First-principles data

| Compound | Space group | Functional | Formation energy from the elements [eV atom⁻¹] |
|---|---|---|---|
| Pb7SnSe8 | Fm-3m | SOGGA | -0.5 |